Task: estimate the harmonic transition-state theory on RPBE//rev-vdW-DF2 result for the reaction of adsorbed Si2H6 with adsorbed I to form adsorbed SiH3SiH2 and HI on the Si-terminated (210) surface of HfSi (lattice constants b < c < a).
Answer: log10 of the forward rate constant in s⁻¹ (200 °C, per site at unit coverages) -1.2, log10 of the forward rate constant in s⁻¹ (300 °C, per site at unit coverages) 1.5, log10 of the forward rate constant in s⁻¹ (400 °C, per site at unit coverages) 3.3 and log10 of the backward rate constant in s⁻¹ (300 °C, per site at unit coverages) 8.7

Q: What does rev-vdW-DF2 give for HCO(ads) on Pt(111) (remark: this method missed its lab check)?
A: The formation energy (against CH4(g), H2O(g) and H2(g)) is 1.38 eV.